Calculated properties

crystal & case & functional & remark & transition-state energy with respect to the separated neutral site and free H atom [eV] \\
\hline
O vacancy near the interface of SiO$_2$ on polar Al$_{0.25}$Ga$_{0.75}$N surfaces & 5.9 Å into the amorphous SiO2 from interface 1, the metal face, (0001), of Al0.25Ga0.75N against SiO2, total charge 0, reaction: among the atoms of Si-Si + a free H atom, a step that forms Si-H & r2SCAN meta-GGA & one path at one site in one model; a more direct path may be much lower; a doubtful saddle; no saddle lies above both ends; not checked against measurements & -0.05 \\